Simulation summary

Within OFR2, a Sc(Zr) center in Zr2WTiTe8 [#2] (substitution level 1/6) is found to have a density of states N(E) averaged over approximately EF ± 0.4 eV of 0.518 states/eV per atom. Within r2SCAN meta-GGA, Zr9Mo3PdRh5 [#162] (middle dopant pair) is found to have a density of states N(E) averaged over approximately EF ± 0.4 eV of 0.567 states/eV per atom and a defect pairing energy (negative when pairing is favourable) of -0.122 eV. Co substituting for Ti in TiCr2 [Fd-3m] (1 in 8) was studied in DFT (PBEsol), where its density of states N(E) averaged over approximately EF ± 0.4 eV equals 0.858 states/eV per atom, its spin polarization ratio near the Fermi energy equals 3.79 %, its total spin moment ms of the cell equals 3.093 μ_B and its maximum site-projected spin moment equals 1.428 μ_B. LaTa4O12 [#229] was studied in HSE06 hybrid DFT, where its density of states N(E) averaged over approximately EF ± 0.4 eV equals 0.262 states/eV per atom. Cr2InS4 [#141] was studied in DFT (PBEsol), where its density of states N(E) averaged over approximately EF ± 0.4 eV equals 0.482 states/eV per atom, its spin polarization ratio near the Fermi energy equals -1.38 % and its maximum site-projected spin moment equals 2.770 μ_B. Within HSE06 hybrid DFT, B2 PdAl [Pm-3m] is found to have a density of states N(E) averaged over approximately EF ± 0.4 eV of 0.235 states/eV per atom. Within HSEsol, In3Se4 [#166] is found to have a density of states N(E) averaged over approximately EF ± 0.4 eV of 0.151 states/eV per atom. Within r2SCAN meta-GGA, a V(Nb)^{0} center in Ti2NbPd [#123] (32-atom supercell) is found to have a density of states N(E) averaged over approximately EF ± 0.4 eV of 1.039 states/eV per atom. Within r2SCAN+SOC, Ga substituting for Al (site 3 of 3) in SrAl12 [C2/m] (1 in 24) is found to have a density of states N(E) averaged over approximately EF ± 0.4 eV of 0.388 states/eV per atom. W substituting for Nb in NbMo7 [P4/mmm] (1 in 4) was studied in DFT (PBEsol), where its density of states N(E) averaged over approximately EF ± 0.4 eV equals 0.569 states/eV per atom. Within DFT-LDA, Ag substituting for Rh in TiRh3 [Pm-3m] (1 in 24) is found to have a density of states N(E) averaged over approximately EF ± 0.4 eV of 0.891 states/eV per atom. Hf3Ta4NbC8 [#10] was studied in HSE06 hybrid DFT, where its density of states N(E) averaged over approximately EF ± 0.4 eV equals 0.228 states/eV per atom. Within DFT (PBEsol), Fe substituting for Sn in Au5Sn [R32] (1 in 4) (remark: doubtful) is found to have a density of states N(E) averaged over approximately EF ± 0.4 eV of 0.425 states/eV per atom and a total spin moment ms of the cell of 3.333 μ_B. Within DFT (PBEsol), ZrTa3V8 [P3m1] is found to have a density of states N(E) averaged over approximately EF ± 0.4 eV of 1.125 states/eV per atom. Within r2SCAN meta-GGA, O substituting for N (next to 1 Hf and 5 Zr) in HfZr3N2 [Amm2] (1 in 8) is found to have a density of states N(E) averaged over approximately EF ± 0.4 eV of 0.432 states/eV per atom. A Sn(In) center in NiCu2In [#123] (substitution level 1/8) was studied in HSE06 hybrid DFT, where its density of states N(E) averaged over approximately EF ± 0.4 eV equals 0.345 states/eV per atom.